Computed values

According to Boltzmann equation in the hybrid HSE06, OsAl₃ in P4₂/mnm, no. 136 has a wave-like tunneling fraction of κL at room temperature from the Boltzmann transport equation with HSE06 of 1.68 %, a κL,max/κL,min at room temperature (HSE06, BTE) of 1.31, a lattice thermal conductivity along the least conductive direction at room temperature (BTE, HSE06) of 9.35 W/(m·K), a mean phonon Γ/ω (HSE06, 300 K) of 1.1 % and a HSE06 lattice thermal conductivity κ_lat at room temperature, averaged over x, y and z of 11.29 W/(m·K).
At the r²SCAN level, Ni₇Cu in Fm3̄m, no. 225 shows an average volume per atom of 11 Å³ per atom.